According to DFT (r2SCAN), SrNiAs in P6$_3$/mmc has a formation energy from the elements of -0.9 eV per atom.
According to DFT (r2SCAN), Hf2ZnGe2 in C2/m has a formation energy from the elements of -0.5 eV per atom.
According to DFT (r2SCAN), FeNiPt in C2 has a formation energy from the elements of -0.2 eV per atom.
According to r2SCAN+rVV10, NaGaCl$_3$ in P2$_1$/m has a formation energy from the elements of -1.7 eV per atom.
According to DFT (r2SCAN), Ca$_3$Pd$_4$Bi$_2$ in C2/m has a formation energy from the elements of -0.7 eV per atom.
At the r2SCAN+rVV10 level, CsSnIBr2 in P4/mmm shows a formation energy from the elements of -1.2 eV per atom.
According to r2SCAN+rVV10, K$_2$SrBr$_4$ in Pbam has a formation energy from the elements of -2.2 eV per atom.
According to DFT (r2SCAN), ordered CoAs$_{0.5}$P$_{0.5}$ in Pmn2$_1$ has a formation energy from the elements of -0.3 eV per atom.
According to DFT (r2SCAN), BaGePoO$_6$ in P$\bar{6}$c2 has a formation energy from the elements of -1.7 eV per atom.
At the DFT (r2SCAN) level, LaPaSi2O8 in I-4m2 shows a formation energy from the elements of -3.5 eV per atom.
According to DFT (r2SCAN), SrCaMg in Pnma has a formation energy from the elements of 0.0 eV per atom.
Experiment gives Na3UO4 (phase not stated) a formation enthalpy of -2025.1 kJ/mol, or -2.6236 eV/atom (298 K). According to r2SCAN+U, Na$_3$UO$_4$ in P2/c has a formation energy from the elements of -2.6 eV per atom.
According to DFT (r2SCAN), Zr$_3$RuGa$_3$ in C2/m has a formation energy from the elements of -0.6 eV per atom.
At the DFT (r2SCAN) level, Fe4Ni7Rh in P-1 shows a formation energy from the elements of -0.1 eV per atom.
At the DFT (r2SCAN) level, NbCoRhGa in F$\bar{4}$3m shows a formation energy from the elements of -0.5 eV per atom.
According to DFT (r2SCAN), Ti$_2$Mn$_2$IrPtAl$_2$ in P$\bar{4}$m2 has a formation energy from the elements of -0.7 eV per atom.